[r2SCAN meta-GGA] BaSr3Sb2O in I4mm, Cl substituting for O, 1 in 5: substitution energy = 2.74 eV
[PET-OMat-S (machine-learned potential)] orthorhombic SnCdPAs in I212121, Si_As defect, 1 out of 10: substitution energy = 1.16 eV
[PET-OMat-S (machine-learned potential)] tetragonal AuPt5 in P4/mmm, Ga_Pt defect (site 3 of 3), 1 out of 20: substitution energy = -1.70 eV
[DFT-LDA] AlB2-type YB2 in P6/mmm, K_Y defect, 1 out of 8 (remark: doubtful: it includes the strain energy of another functional's geometry): substitution energy = 5.37 eV
[TM] monoclinic ordered In0.75Al0.25As in Pm, Zn_Al defect (site 1 of 2), 1 out of 4 (remark: doubtful: it includes the strain energy of another functional's geometry): substitution energy = 0.97 eV
[r2SCAN meta-GGA] monoclinic TiBa2O4, Hf_Ti defect, 1 out of 4 (remark: doubtful: two programs disagree under PBEsol): substitution energy = 0.30 eV
[MACE-MPA-0 (machine-learned potential)] 3R-InCuO2, Re_In defect, 1 out of 7: substitution energy = 1.98 eV
[r2SCAN meta-GGA] orthorhombic Pt3MnSr2Si4 in C222, Cu_Pt defect (4-fold site), 1 out of 9: substitution energy = 1.65 eV
[HSE06 hybrid DFT] GaTi2C MAX phase, Pt_Ti defect, 1 out of 16: substitution energy = 2.40 eV
[SCAN+rVV10] Li2NbO3 in C2/m, Sb substituting for Nb, 1 in 6 (remark: doubtful: it includes the strain energy of another functional's geometry): substitution energy = 5.05 eV
[DFT (PBEsol)] WMn2Si in Fm-3m, Mo substituting for W, 1 in 8: substitution energy = 0.02 eV
[HSE06 hybrid DFT] Zr4Bi3 in I-43d, Cd substituting for Bi, 1 in 12: substitution energy = 0.95 eV
[HSE06 hybrid DFT] double perovskite TiZnLa2O6, Sc_La defect, 1 out of 8: substitution energy = 1.05 eV
[r²SCAN+D3(BJ)-ATM] rhombohedral GaS in R-3m, Ru_Ga defect, 1 out of 14: substitution energy = 2.84 eV
[r²SCAN+SOC] trigonal Ti2NbSiC4 in P3m1, Ge_C defect (next to 3 Si and 1 Ti), 1 out of 16 (remark: doubtful: it includes the strain energy of another functional's geometry): substitution energy = 1.59 eV
[DFT-LDA] tetragonal ordered InP0.25As0.25Sb0.5 in P-4m2, Sn_Sb defect, 1 out of 8 (remark: doubtful: it includes the strain energy of another functional's geometry): substitution energy = 0.69 eV